First-principles data

According to DD-r2SCAN, C on O's site next to N on O's site in HfZrO4 [Pc] (an ordered alloy, in its lowest form at each charge) (remark: its two charges lie on unlike sites or axes; not checked against measurements) has a (+1/+3) charge transition level above the VBM of 3.27 eV, a pressure derivative of the (+3/+1) level position above the valence-band maximum of -7 meV/GPa and a linear pressure coefficient of E_CBM − ε(+3/+1) of 20 meV/GPa.

At the dielectric-dependent range-separated hybrid r2SCAN level, Sn on W's site in free-standing monolayer 2H-WSe2 (remark: such values missed their lab check) shows a (0/+1) charge transition level above the VBM of 0.56 eV, a (0/+1) charge transition level below the CBM of 2.02 eV, a vacuum-aligned ε(+1/0) of -5.21 eV, a (−1/0) charge transition level above the VBM of 1.36 eV, a (−1/0) charge transition level below the CBM of 1.22 eV and a vacuum-aligned ε(0/-1) of -4.41 eV.